Calculated properties

## Ta₄Pd₃Au (No. 6), (100) biaxial strain, ε∥ = +1%, ε⊥ = 0
DFT-HSE06 results
density of states N(E) averaged over approximately EF ± 0.2 eV: 0.512 states/eV per atom

## AuCuZn₄ (No. 12)
DFT-PBEsol results
density of states N(E) averaged over approximately EF ± 0.2 eV: 0.208 states/eV per atom

## ZrSnS₄ (No. 115), under uniaxial strain of -3% in the [001] direction, other dimensions fixed
DFT-HSE06 results
calculated band-gap energy: 1.83 eV

## Ag₂CuIn₂ (No. 139)
SevenNet-0 (machine-learned potential) results
ΔEf: 0.03 eV/atom